First-principles data

formula; symmetry; method; remark; highest Γ-point phonon frequency [cm-1]
CsBaI3; Pm-3m; PBEsol; without LO-TO splitting; 126